Calculated properties

AM05 run on NbIr (space group Pmma, no. 51), Ga substitutional on Ir (GaIr) (site 1 of 2), 1 out of 12 (remark: doubtful: the average over energy may be far from the value at the Fermi level itself, and can even change the other way) finished: density of states within about 0.4 eV of the Fermi energy = 0.815 states/eV per atom
GGA-PBEsol run on TaNb3Zn4 (space group I4mm) finished: density of states within about 0.4 eV of the Fermi energy = 0.818 states/eV per atom, highest zone-center phonon frequency of the computed cell = 219.8 1/cm, enthalpy of mixing ΔH_mix from the P4/nmm end members TaZn and NbZn = 0.352 meV/atom
r2SCAN+D3(BJ) run on WVS2Se2 (space group P1), neutral Se vacancy (site 2 of 4), 24-atom cell finished: density of states within about 0.4 eV of the Fermi energy = 0.422 states/eV per atom
r²SCAN run on VSnSe4, S substitutional on Se (S_Se) (next to 2 Sn and 1 V) in a sheet, 12.5% S substitution finished: density of states within about 0.4 eV of the Fermi energy = 0.354 states/eV per atom, DOS spin polarization near EF = 61.55 %, net magnetic moment of the simulation cell (spin only) = 2.219 Bohr magnetons, maximum site-projected spin moment = 1.341 Bohr magnetons